| Formula | Symmetry | Functional | Result |
|---|---|---|---|
| YI2Cl | C2/m | r²SCAN+rVV10 | nearest neighbours (Y–Cl) 2.65 Å; nearest neighbours (Y–I) 3.02 Å |
| intermetallic Ag14AuSn | Amm2, orthorhombic | r2SCAN | nearest neighbours (Ag–Ag) 2.88 Å; nearest neighbours (Ag–Au) 2.91 Å; nearest neighbours (Ag–Sn) 2.91 Å |
| LaY2In2 | Cmcm | r2SCAN | nearest neighbours (Y–In) 3.18 Å; nearest neighbours (La–In) 3.35 Å |
| Ba8RhN2 | C2/m | r²SCAN+rVV10 | nearest neighbours (Ba–N) 2.42 Å; nearest neighbours (Ba–Rh) 2.98 Å |
| intermetallic CaLa4Mg | P4/mmm, tetragonal | r2SCAN | nearest neighbours (La–Mg) 3.48 Å; nearest neighbours (La–La) 3.70 Å; nearest neighbours (Ca–Ca) 3.84 Å |
| Pd9Ga2Sb | P4/mmm | r2SCAN | nearest neighbours (Pd–Ga) 2.71 Å; nearest neighbours (Pd–Pd) 2.74 Å; nearest neighbours (Pd–Sb) 2.79 Å |
| intermetallic HfZrPtCu | Amm2, orthorhombic | r2SCAN | nearest neighbours (Pt–Cu) 2.71 Å; nearest neighbours (Zr–Cu) 2.76 Å; nearest neighbours (Hf–Pt) 2.77 Å |
| KNI | P2_1/c, monoclinic | r²SCAN+rVV10 | nearest neighbours (N–N) 1.09 Å; nearest neighbours (K–N) 3.01 Å; nearest neighbours (K–I) 3.46 Å |